First-principles data

| crystal | symmetry | functional | E_f [eV/atom] | expt. |
|---|---|---|---|---|
| KCdAsO4 | R-3 | r²SCAN | -1.64 | - |
| rubidium hexabromotitanate(IV) (Rb2TiBr6) | Fm-3m | r2SCAN+rVV10 | -1.71 | formation enthalpy -1517 kJ/mol |
| Y-Rh-Ir compound Y4Rh2Ir | R-3m | r²SCAN | -0.79 | - |
| Y3C2Bi | P63/mmc | r²SCAN | -0.58 | - |
| Pt4AuZn5 | P4/mmm | r²SCAN | -0.55 | - |
| Ce-Pd-Sn compound Ce4Pd12Sn25 | Im-3 | r²SCAN | -0.49 | - |
| Pb6As2PI3 | C2/m | r2SCAN+rVV10 | -0.36 | - |
| Sr-Au-In-Ga compound Sr2Au3In4Ga | P-4m2 | r²SCAN | -0.58 | - |
| lanthanum platinum phosphide LaPt2P2 | I4/mmm | r²SCAN | -1.15 | - |
| cesium silver bromide CsAgBr2 | P4/nmm | r2SCAN+rVV10 | -1.25 | - |
| MgInSn2 | P4/mmm | r²SCAN | 0.02 | - |
| potassium protactinium uranium sulfide K3PaU2S6 | C2/m | r2SCAN+rVV10 | -1.77 | - |